DFT results

When the (11-20) surface of rhombohedral silver tin antimonide AgSn2Sb (R-3m) (thickness t = 6.3 Å) is calculated with r²SCAN, the average nearest-neighbor distance is 2.824 Å, the separation of the film's two opposite outermost atomic planes is 4.320 Å and the shortest interatomic contact is 2.711 Å.

We ran PBEsol on the (110) surface of AgCl (P42/mnm) (7.5 Å film) and found that its average nearest-neighbor distance is 2.458 Å, its separation of the film's two opposite outermost atomic planes is 4.846 Å and its shortest interatomic contact is 2.428 Å.

When the (100) surface of Mg3Si2 (P43212) (5.2 Å film) is calculated with r²SCAN, the average nearest-neighbor distance is 2.582 Å, the separation of the film's two opposite outermost atomic planes is 4.229 Å and the shortest interatomic contact is 2.352 Å.

We ran r²SCAN on the (101) surface of tetragonal ordered Ti2Ge0.5Si0.5 (P4/mcc) (thickness t = 3.9 Å) and found that its average nearest-neighbor distance is 2.595 Å, its separation of the film's two opposite outermost atomic planes is 2.532 Å and its shortest interatomic contact is 2.545 Å.

When the (100) surface of tetragonal intermetallic SrLa4Pt4 (I4/m) (thickness t = 9.5 Å) is calculated with r²SCAN, the average nearest-neighbor distance is 2.876 Å, the separation of the film's two opposite outermost atomic planes is 8.288 Å and the shortest interatomic contact is 2.818 Å.

When a slab cut parallel to the (11-20) plane of intermetallic TiZnGa (~8 Å thick, outermost Ga replaced by In) is calculated with PBEsol, the average nearest-neighbor distance is 2.578 Å, the vertical distance between the top and bottom atoms is 7.077 Å and the substituent–host nearest-neighbor distance in the film is 2.659 Å.

When the (101) surface of tetragonal Ba2La4Sb3O2 (I4/mmm) (thickness t = 14.5 Å) is calculated with r²SCAN, the average nearest-neighbor distance is 2.760 Å, the separation of the film's two opposite outermost atomic planes is 13.67 Å and the shortest interatomic contact is 2.369 Å.

When the (11-20) surface of hexagonal strontium copper arsenide SrCuAs (P63/mmc) (thickness t = 4.2 Å) is calculated with r²SCAN, the average nearest-neighbor distance is 2.528 Å, the separation of the film's two opposite outermost atomic planes is 2.074 Å and the shortest interatomic contact is 2.303 Å.

We ran HSE06 on the (100) surface of orthorhombic GaB2P3 (Imm2) (thickness t = 10.1 Å) and found that its average nearest-neighbor distance is 2.014 Å, its separation of the film's two opposite outermost atomic planes is 9.039 Å and its shortest interatomic contact is 1.925 Å.

When the (100) surface of orthorhombic sodium palladium selenide Na2PdSe2 (Cmc21) (thickness t = 3.7 Å) is calculated with PBEsol, the average nearest-neighbor distance is 2.558 Å, the separation of the film's two opposite outermost atomic planes is 2.089 Å and the shortest interatomic contact is 2.342 Å.

We ran HSE06 on the (010) surface of monoclinic cesium tin mercury telluride Cs2SnHg2Te4 (C2/m) (thickness t = 7.0 Å) and found that its average nearest-neighbor distance is 2.992 Å, its separation of the film's two opposite outermost atomic planes is 8.055 Å and its shortest interatomic contact is 2.692 Å.

When the (100) surface of Ba2AgSbO6 (I4/m) (8.4 Å film) is calculated with HSE06, the average nearest-neighbor distance is 2.090 Å, the separation of the film's two opposite outermost atomic planes is 7.675 Å and the shortest interatomic contact is 1.878 Å.